Calculated properties

Compound & Case & Method & Effective coordination number of O & Mean bond length of O [Å] \\
\hline
vacancy-compensated La-doped Zn$_{0.67}$Mg$_{0.33}$O in the layered hexagonal phase, kept flat, with 4.17% La and 2.08% vacancies per cation site & stress-free, one quasi-random Zn29Mg16La2O48 cell & r2SCAN+rVV10 & 4.4 & 2.039 \\